1. Ba4CuRe2O12 (C2/m): r2SCAN+U size of the Re NMR quadrupolar coupling C_Q 636 MHz, frequency of the uppermost Re NQR line 188 MHz